## amorphous SiO2 with 4.1 OH per 100 Å² of surface, reaction Ru(tmm)(CO)3 → Ru(tmm)(CO)2* + CO (Ru(tmm)(CO)3 = tricarbonyl(trimethylenemethane)ruthenium) at a full inhibitor layer of trimethoxy(phenyl)silane (bound by SiPh(OMe)3 + H* → SiC8H11O2* + CH4O; 2.1 per nm²), less one molecule per cell,, simulation cell cross-section 1.45 nm²
HSE06-D3(BJ)//r2SCAN+rVV10 results
remark: not checked against measurements; an unconfirmed saddle; one patch of a glass that a learned potential made; the reference layer relaxed to a lower form; the slab has a lower form
transition-state energy (relative to the separated reactants): 0.97 eV
activation barrier (from the adsorbed state): 1.80 eV
shift of the transition-state energy by the inhibitor (inhibited less uninhibited surface, each at its best site): 0.03 eV